According to MACE-MPA-0 (machine-learned potential), CuAuCdGeS₃Te [P1] (remark: without LO-TO splitting) has a highest optical phonon frequency at Γ of 302 cm-1.
According to HSE06, AgSn₂Te₃ [Immm] (+1% uniaxial strain parallel to [010]) (remark: without LO-TO splitting) has a highest optical phonon frequency at Γ of 119 cm-1.
According to PBEsol, MgPbCdCuTe₄ [P2/m] (remark: without LO-TO splitting) has a highest optical phonon frequency at Γ of 287 cm-1.
According to r²SCAN, Mg₂Zn₃S₃Te₂ [R3m] (+2% strain along the [11̄00] axis, no transverse cell relaxation) (remark: without LO-TO splitting) has a highest optical phonon frequency at Γ of 360 cm-1.
According to PET-OMat-S (machine-learned potential), ZrNiGeSi [Pmn2₁] (remark: without LO-TO splitting) has a highest optical phonon frequency at Γ of 344 cm-1.
According to r²SCAN, RhPt2Zn [Cmmm] (remark: without LO-TO splitting) has a highest optical phonon frequency at Γ of 227 cm-1.
According to r²SCAN, Zn₆S₃Se₂Te [P3m1] (remark: without LO-TO splitting) has a highest optical phonon frequency at Γ of 331 cm-1.
At the r²SCAN level, K₃BiSe₄ [C2/m] (in the unit cell of Ag₃BiSe₄) (remark: without LO-TO splitting) shows a highest optical phonon frequency at Γ of 347 cm-1.